{"formula": "hydroxyl-covered (-111) face of monoclinic-phase HfO2 with 2.3 singly coordinated and 2.3 bridging OH species per nm²", "case": "reaction Mo(CO)6 → MoC6O6* (in which the surface's O-H bond parts), in-plane cell area 1.31 nm²", "xc": "r²SCAN+rVV10", "remark": "not checked against measurements", "ΔE, separated reactants → adsorbed products [eV]": -1.20}